Calculated properties

## Al2SbAs (P-4m2)
MACE-MPA-0 (machine-learned potential) results
K$_{0}$: 60 GPa

## monoclinic AgCu$_{5}$I$_{6}$ (#6)
GFN1-xTB (tight binding) results
K$_{0}$: 51 GPa

## GaAl5PAs5 (Pm)
PET-OMat-S (machine-learned potential) results
K$_{0}$: 68 GPa

## half-Heusler lithium zinc antimonide
r2SCAN results
K$_{0}$: 47 GPa